According to LAK on r2SCAN geometries, an O atom (bonded to 2 In and 1 Zn at 1.87 to 2.16 Å) in low-density amorphous InGaZnO4 (5.24 g/cm³) (defect-free, quenched sample 7) (remark: such values missed their lab check; a learned potential made the glass) has a quadrupole coupling C_Q of ¹⁷O of 4.12 MHz.